Computed values

[hybrid DFT (HSE06)] (110)-oriented Mn2IrAl surface (F-43m), 8.3 Å film: net spin moment = 2.14 μB per atom